Ag, (10-10)-oriented film, ~10 Å thick, outermost Ag replaced by Pd; PBEsol; theoretical band-gap energy: 0.00 eV
AgAl (space group R-3m), (11-20) face, 7.3 Å slab; optB88-vdW; theoretical band-gap energy: 0.00 eV
CaSnPb2 (space group P4/mmm), Sr_Ca, x_Sr = 25%; r2SCAN; average DOS within approximately ±0.4 eV of the Fermi level: 0.399 states/eV per atom
In2AlAsSb2 (space group P3m1), Sn_Sb (next to 1 Al and 3 In), substitution level 1/8; vdW-DF2; average DOS within approximately ±0.4 eV of the Fermi level: 0.135 states/eV per atom
MnSb, (10-10)-oriented film, ~10 Å thick, outermost Sb replaced by As; LDA; net spin moment: 1.51 μB per atom
PtNi2 (space group Immm), (100) face, 6.7 Å slab; PBEsol; net spin moment: 0.63 μB per atom
α-PbO2-type TiO2, Ga_Ti, x_Ga = 12.5%; r2SCAN; net spin magnetic moment per cell: 1 μB; highest spin moment of any atom: 0.235 μB
ordered Ga0.2Al0.8As0.6Sb0.4 (space group Cm), Si_Al (next to 3 As and 1 Sb), substitution level 1/12; PBEsol; theoretical max. energy gap near EF: 0.537 eV; theoretical E_gap (HOMO-LUMO): 0.000 eV